Simulation summary

ScRhCoSi2 (space group I-4m2) was studied in PBEsol+DMFT, where its largest paramagnetic-state d-shell local moment at long times equals 0.110 Bohr magnetons and its instantaneous d-shell moment (maximum over sites) equals 1.380 Bohr magnetons.